At the rev-vdW-DF2 level, Ti in place of one Mo atom 4.0 Å below the stepped Mo(321) surface shows a height of Ti relative to the top atomic plane of the clean surface of -4.01 angstrom, an off-site displacement of Ti of 0.01 angstrom, a Ti–Mo nearest-neighbour distance of 2.72 angstrom, a Ti Bader charge of 1.04 e and a largest atomic displacement in the host lattice of 0.03 angstrom.
At the rev-vdW-DF2 level, Ti substituting for one Si atom at a depth of 1.9 Å in Si-terminated PtSi(011) (unit cell with b < a < c) shows a height of Ti relative to the top atomic plane of the clean surface of -2.01 angstrom, an off-site displacement of Ti of 0.23 angstrom, a Ti–Pt nearest-neighbour distance of 2.51 angstrom, a Ti–Si nearest-neighbour distance of 2.82 angstrom, a Ti Bader charge of 1.45 e and a largest atomic displacement in the host lattice of 0.26 angstrom.
At the rev-vdW-DF2 level, a single Ti dopant replacing a host atom 2.2 Å under the W(110) surface shows a height of Ti relative to the top atomic plane of the clean surface of -2.18 angstrom, an off-site displacement of Ti of 0.02 angstrom, a Ti–W nearest-neighbour distance of 2.70 angstrom, a Ti Bader charge of 1.09 e and a largest atomic displacement in the host lattice of 0.03 angstrom.
According to rev-vdW-DF2, Ti in place of one Mo atom 2.4 Å below the Si-terminated Mo3Si(110) surface has a height of Ti relative to the top atomic plane of the clean surface of -2.39 angstrom, an off-site displacement of Ti of 0.03 angstrom, a Ti–Mo nearest-neighbour distance of 2.47 angstrom, a Ti–Si nearest-neighbour distance of 2.53 angstrom, a Ti Bader charge of 1.07 e and a largest atomic displacement in the host lattice of 0.03 angstrom.
According to rev-vdW-DF2, one Ti atom filling a single Co vacancy 0.1 Å beneath the Co/Si-terminated (100) facet of CoSi has a height of Ti relative to the top atomic plane of the clean surface of 0.47 angstrom, an off-site displacement of Ti of 0.53 angstrom, a Ti–Si nearest-neighbour distance of 2.49 angstrom, a Ti–Co nearest-neighbour distance of 2.82 angstrom, a Ti Bader charge of 1.11 e and a largest atomic displacement in the host lattice of 0.21 angstrom.